| compound | symmetry | functional | result |
|---|---|---|---|
| Hf₂ON₂ | No. 1 | DFT (r2SCAN) | bulk modulus B 226 GPa |
| Co₄Ga₃Pb intermetallic | No. 166 | DFT (r2SCAN) | modulus of rigidity 57 GPa; Young's modulus 148 GPa |